substitutional Ru on the Al site of the Σ9(221)[1-10] symmetric tilt grain boundary in CsCl-type RuAl, number of solute atoms per unit GB area = 1.25 nm⁻² / RPBE (remark: not checked against measurements) / lowest segregation energy relative to the same kind of site in bulk RuAl (negative if bound) -0.44 eV